Calculations on the reaction PH2C(CH3)3(g) → PH2* + C(CH3)3* (dissociative adsorption) at the two atoms of one dimer (bare Ge and bare Ge) on otherwise H-saturated Ge(001)(2×1) (2.56 nm² cell) with r²SCAN+rVV10 yield a ZPE correction to the adsorption energy of the unreacted adsorbed state of 0.03 eV and a ZPE(product) − ZPE(separated reactants) of -0.02 eV.

Calculations on a H interstitial adjacent to an O vacancy (Hᵢ–V_O) in zircon-type ZrSiO₄ (charge -2, spin 1/2, about C1 symmetry, nucleus: Zr with 1 H at 1.87 Å and 6 O at 2.23 to 2.66 Å, with the most spin) with PBEsol on HSE06 geometries yield a N↑ − N↓ in the atom's Voronoi cell of 0.366 electrons.

Calculations on an Y vacancy adjacent to a N-for-O substitution (V_Y–N_O) in C-type yttrium(III) oxide (charge 0, spin 1, on the Y site with 6 O at a mean 2.28 Å, about C1 symmetry, nucleus: Y with 6 O at 2.18 to 2.63 Å, 3.42 Å from the atom with the most spin, mean of 2 alike) with r²SCAN on HSE06 geometries (remark: the isotropic part lacks core polarization) yield an isotropic part of the ⁸⁹Y hyperfine tensor of -3.84 MHz and a ⁸⁹Y dipolar hyperfine coupling constant T (A∥ = A_iso + 2T) of -0.59 MHz.

Calculations on interstitial H at the Σ5 (310)[001] symmetric tilt grain boundary in θ-CuAl2 (2.2 solute atoms per nm²) with PBEsol + Landauer transport (remark: the same calculation in r2SCAN missed its lab check on pure metals' clean boundaries; may include another fault beside the boundary; the solute hardly binds there; the solute's site lies off the boundary plane; may not be converged) yield an additional specific resistance due to the solute of 0.066 fΩ m², an ASR (area-specific resistance) of 0.513 fΩ m², a mean electron reflectance of 32.9 % and a G/A (Landauer) of 0.6415 ×10¹⁵ S/m².